DFT results

Formula & Method & Result \\
\hline
cubic Pd13Te3(100)/cubic KCl(100) interface & r²SCAN+rVV10 & minimum interfacial distance 2.71 Å; dipole potential step across the interface 1.79 eV \\
Fm-3m YH2(111) on Fm-3m CaF2(111), fit 2 & r²SCAN+rVV10 & minimum interfacial distance 2.25 Å; dipole potential step across the interface 1.45 eV \\
Fm-3m Al(100) on P4/nmm CaHCl(001) & r²SCAN+rVV10 & minimum interfacial distance 3.59 Å; dipole potential step across the interface 0.198 eV \\
cubic Pt(100)/cubic SrSe(100) interface & r²SCAN+rVV10 & minimum interfacial distance 2.51 Å; dipole potential step across the interface 2.47 eV \\
hexagonal Ti(0001)/cubic AlSb(111)B interface & r²SCAN+rVV10 & minimum interfacial distance 2.71 Å; dipole potential step across the interface -0.657 eV \\
tetragonal RuO2(110)/orthorhombic KO(110) interface & r²SCAN+rVV10 & minimum interfacial distance 2.03 Å; dipole potential step across the interface 2.83 eV \\
I-42d ZnCN2(110) on Fd-3m C(111) & r²SCAN+rVV10 & minimum interfacial distance 1.47 Å \\
tetragonal Zr3Te(110)/cubic NaCl(100) interface & r²SCAN+rVV10 & minimum interfacial distance 2.82 Å; dipole potential step across the interface 1.08 eV \\
Fm-3m Ag(111) on P63mc CdBr2(0001) [4H polytype], fit 2 & r²SCAN+rVV10 & minimum interfacial distance 3.08 Å; dipole potential step across the interface 0.368 eV \\
TiSi2(001) [Cmcm]/monoclinic HfO2(10-1) interface & r²SCAN+rVV10 & minimum interfacial distance 1.72 Å; dipole potential step across the interface 0.944 eV \\
cubic FeRh(100)/cubic MgO(100) interface, lattice match 2 & r²SCAN+rVV10 & minimum interfacial distance 2.34 Å; dipole potential step across the interface 1.62 eV \\
orthorhombic Pd2B(010)/cubic MgO(100) interface & r²SCAN+rVV10 & minimum interfacial distance 2.37 Å; dipole potential step across the interface 1.30 eV \\
rhombohedral LaAlO3(01-12)/monoclinic AlGa3N4(010) [wurtzite (11-20)] interface, lattice match 2 & r²SCAN+rVV10 & minimum interfacial distance 1.79 Å \\
cubic LiZn(111)/cubic CdF2(110) interface, lattice match 2 & r²SCAN+rVV10 & minimum interfacial distance 1.78 Å; dipole potential step across the interface -0.819 eV \\
hexagonal Cd(0001)/cubic C(111) interface & r²SCAN+rVV10 & minimum interfacial distance 2.36 Å; dipole potential step across the interface -1.11 eV \\
monoclinic Ta2Te3(20-1)/cubic ZnS(100) interface & r²SCAN+rVV10 & minimum interfacial distance 2.93 Å; dipole potential step across the interface -0.530 eV \\